First-principles data

[r²SCAN] SrPd4Si12 (Im-3): reflectance at 450 nm = 55 %, reflectance at 550 nm = 58 %, reflectance at 633 nm = 54 %, reflectance at 650 nm = 53 %